Simulation summary

Crystal & System & Theory & Remark & Result \\
\hline
bare TiN(100) slab & reaction MoO2Cl2 → MoO2Cl* + Cl* at a full inhibitor layer of diethyl sulfide (bound by Et2S → C2H5S* + C2H5*; 2.2 per nm²), 1.78 nm² cell, gas at 10 Pa & transition-state theory on optB88-vdW//r²SCAN+rVV10 & not checked against measurements; its electronic state is in doubt; with estimated vibrations & activation energy of the reaction from the adsorbed state, from the local Arrhenius slope at 400 °C 1.06 eV; log10 k$_{fwd}$ (k$_{fwd}$ in s⁻¹, adsorbed reactant) at 400 °C 5.3; log10 k$_{r}$ (reverse reaction, k$_{r}$ in s⁻¹) at 400 °C 3.5; log10 of the site-normalized forward reaction rate in s⁻¹ at 400 °C, treating the reaction as irreversible 4.1 \\
AlN(0001) with 75% of the surface Al atoms bearing NH$_{2}$ and 25% bearing NH$_{3}$ & reaction NH2* + BuSH → SBu* + NH3 (BuSH = butanethiol), 1.00 nm² cell, gas at 10 Pa & transition-state theory on rev-vdW-DF2//r²SCAN+rVV10 & this method missed its lab check on sticking probabilities; the polar slab has an unscreened field; the saddle may be that of another motion & activation energy of the reaction from the adsorbed state, from the local Arrhenius slope at 250 °C 1.93 eV; log10 k$_{fwd}$ (k$_{fwd}$ in s⁻¹, adsorbed reactant) at 250 °C -5.6; log10 k$_{r}$ (reverse reaction, k$_{r}$ in s⁻¹) at 250 °C -2.6; log10 of the reactive uptake coefficient at 250 °C -19.1 \\
clean Ru(0001) & reaction HfCp(NMe2)3 → C11H22HfN3* + H* (by C-H scission; HfCp(NMe2)3 = (cyclopentadienyl)tris(dimethylamido)hafnium) at a full inhibitor layer of butanal (bound by butanal → C4H7O* + ½ H2; 3.8 per nm²), less one molecule per cell,, 1.57 nm² cell, gas at 10 Pa & transition-state theory on rev-vdW-DF2//r²SCAN+rVV10 & not checked against measurements; with estimated vibrations & activation energy of the reaction from the adsorbed state, from the local Arrhenius slope at 250 °C 0.27 eV; log10 k$_{fwd}$ (k$_{fwd}$ in s⁻¹, adsorbed reactant) at 250 °C 5.7; log10 k$_{r}$ (reverse reaction, k$_{r}$ in s⁻¹) at 250 °C 8.6; log10 of the reactive uptake coefficient at 250 °C -7.3 \\
amorphous Al$_{2}$O$_{3}$ with 7.2×10¹⁴ OH/cm² & reaction O-H* + Mo(NMe2)4 → O-Mo(NMe2)3* + HNMe2 (Mo(NMe2)4 = tetrakis(dimethylamido)molybdenum) at a full inhibitor layer of bis(dimethylamino)dimethylsilane (bound by SiMe2(NMe2)2 + H* → SiC4H12N* + C2H7N; 1.8 per nm²), 1.11 nm² cell, gas at 10 Pa & transition-state theory on optB88-vdW//r²SCAN+rVV10 & not checked against measurements; from a constrained structure, not a true saddle; one patch of a glass that a learned potential made; the slab has a lower form; with estimated vibrations & activation energy of the reaction from the adsorbed state, from the local Arrhenius slope at 250 °C 1.10 eV; log10 k$_{fwd}$ (k$_{fwd}$ in s⁻¹, adsorbed reactant) at 250 °C -1.2; log10 of the reactive uptake coefficient at 250 °C -12.8 \\
clean W(110) & reaction Ru(EtCp)2 → C14H17Ru* + H* (by C-H scission; Ru(EtCp)2 = bis(ethylcyclopentadienyl)ruthenium) at a full inhibitor layer of ethanol (bound by EtOH → C2H5O* + ½ H2; 6.7 per nm²), less one molecule per cell,, 1.48 nm² cell, gas at 10 Pa & transition-state theory on rev-vdW-DF2//r²SCAN+rVV10 & not checked against measurements; the reference layer relaxed to a lower form; with estimated vibrations & activation energy of the reaction from the adsorbed state, from the local Arrhenius slope at 250 °C 1.25 eV; log10 k$_{fwd}$ (k$_{fwd}$ in s⁻¹, adsorbed reactant) at 250 °C 0.6; log10 k$_{r}$ (reverse reaction, k$_{r}$ in s⁻¹) at 250 °C 7.3; log10 of the reactive uptake coefficient at 250 °C -13.9 \\
methylated amorphous SiO$_{2}$ with 2.8 Si-CH$_{3}$/nm² and 1.4 OH/nm² (model of SiOCH) & reaction O-H* + SnCl4 → O-SnCl3* + HCl, 1.45 nm² cell, gas at 10 Pa & transition-state theory on r²SCAN+rVV10 & this method missed its lab check on sticking probabilities; one patch of a glass that a learned potential made; the slab may have a lower form & activation energy of the reaction from the adsorbed state, from the local Arrhenius slope at 250 °C 0.66 eV; lg(A/s⁻¹) for the forward reaction of the adsorbed reactant, T = 250 °C 12.5; log10 k$_{fwd}$ (k$_{fwd}$ in s⁻¹, adsorbed reactant) at 250 °C 6.2; log10 k$_{r}$ (reverse reaction, k$_{r}$ in s⁻¹) at 250 °C 9.7; log10 of the reactive uptake coefficient at 250 °C -6.1 \\
hydroxylated monoclinic ZrO2(-111), with 4.5 bridging OH per nm² & reaction O-H* + HfCl4 → O-HfCl3* + HCl at a full inhibitor layer of butanethiol (bound by BuSH + OH* → C4H9S* + H2O; 3.0 per nm²), 1.33 nm² cell, gas at 10 Pa & transition-state theory on HSE06-D3(BJ)//r²SCAN+rVV10 & not checked against measurements; from a constrained structure, not a true saddle; the products lie above the transition state; with estimated vibrations & activation energy of the reaction from the adsorbed state, from the local Arrhenius slope at 250 °C 1.14 eV; log10 k$_{fwd}$ (k$_{fwd}$ in s⁻¹, adsorbed reactant) at 250 °C 2.2; log10 of the reactive uptake coefficient at 250 °C 0.0 \\
bare C54-TiSi$_{2}$(001) slab & reaction Ru(tmm)(CO)3 → Ru(CO)3* + tmm* (Ru(tmm)(CO)3 = tricarbonyl(trimethylenemethane)ruthenium), 1.57 nm² cell, gas at 10 Pa & transition-state theory on r²SCAN+rVV10 & this method missed its lab check on sticking probabilities; from a constrained structure, not a true saddle; the slab has a lower form; with estimated vibrations & activation energy of the reaction from the adsorbed state, from the local Arrhenius slope at 250 °C 0.37 eV; lg(A/s⁻¹) for the forward reaction of the adsorbed reactant, T = 250 °C 14.7; log10 k$_{fwd}$ (k$_{fwd}$ in s⁻¹, adsorbed reactant) at 250 °C 11.1; log10 k$_{r}$ (reverse reaction, k$_{r}$ in s⁻¹) at 250 °C -1.7; log10 of the reactive uptake coefficient at 250 °C 0.0 \\
amorphous Si3N4 with 4.3 NH2 and 4.3 NH per nm² & reaction N-H* + HfCl4 → N-HfCl3* + HCl at a full inhibitor layer of acetylacetone (enol) (bound by Hacac + NH2* → C5H7O2* + NH3; 3.4 per nm²), 1.16 nm² cell, gas at 10 Pa & transition-state theory on optB88-vdW//r²SCAN+rVV10 & not checked against measurements; an unconfirmed saddle; its edge-sharing tetrahedra may be unusually reactive; one patch of a glass that a learned potential made; the slab has a lower form; with estimated vibrations & activation energy of the reaction from the adsorbed state, from the local Arrhenius slope at 250 °C 3.06 eV; log10 k$_{fwd}$ (k$_{fwd}$ in s⁻¹, adsorbed reactant) at 250 °C -16.3; log10 of the reactive uptake coefficient at 250 °C -21.2 \\
amorphous Ta$_{2}$O$_{5}$ with 4.7×10¹⁴ OH/cm² & reaction C5H13O3Si* + H2 → C5H14O3Si + H* at a full inhibitor layer of trimethoxy(propyl)silane (bound by Si(nPr)(OMe)3 + H* → SiC5H13O2* + CH4O; 1.6 per nm²), 1.27 nm² cell, gas at 10 Pa & transition-state theory on rev-vdW-DF2//r²SCAN+rVV10 & r2SCAN+rVV10 missed its lab check on layers' densities and losses; one patch of a glass that a learned potential made; the slab has a lower form; with estimated vibrations & activation energy of the reaction from the adsorbed state, from the local Arrhenius slope at 250 °C 1.82 eV; log10 k$_{fwd}$ (k$_{fwd}$ in s⁻¹, adsorbed reactant) at 250 °C -5.7; E$_{a}$,des of the gaseous product at 250 °C (Arrhenius) 0.99 eV; log10 of the desorption rate constant of the gaseous product in s⁻¹ at 250 °C 11.1; log10 of the reactive uptake coefficient at 250 °C -22.2 \\
Si(100)-(2×1) with two H per dimer, one on each dimer atom & reaction [C4H9O3P]H* + HfCl4 → [C4H9O3P]HfCl3* + HCl at a full inhibitor layer of butylphosphonic acid (bound by BuPO3H2 + H* → PC4H10O3* + H2; 5.1 per nm²), 1.18 nm² cell, gas at 10 Pa & transition-state theory on rev-vdW-DF2//r²SCAN+rVV10 & not checked against measurements; from a constrained structure, not a true saddle; the products lie above the transition state; with estimated vibrations & activation energy of the reaction from the adsorbed state, from the local Arrhenius slope at 250 °C 2.08 eV; log10 k$_{fwd}$ (k$_{fwd}$ in s⁻¹, adsorbed reactant) at 250 °C -7.8; log10 of the reactive uptake coefficient at 250 °C -22.2 \\
clean Cu(111) & reaction RuO4 → RuO3* + O* at a full inhibitor layer of pivalic acid (bound by tBuCOOH → C5H9O2* + ½ H2; 3.4 per nm²), 1.48 nm² cell, gas at 10 Pa & transition-state theory on rev-vdW-DF2//r²SCAN+rVV10 & not checked against measurements; from a constrained structure, not a true saddle; the inhibitors move aside, over an unknown barrier; with estimated vibrations & activation energy of the reaction from the adsorbed state, from the local Arrhenius slope at 250 °C 0.90 eV; log10 k$_{fwd}$ (k$_{fwd}$ in s⁻¹, adsorbed reactant) at 250 °C 4.6; log10 k$_{r}$ (reverse reaction, k$_{r}$ in s⁻¹) at 250 °C 9.4; log10 of the site-normalized forward reaction rate in s⁻¹ at 250 °C, treating the reaction as irreversible 4.1 \\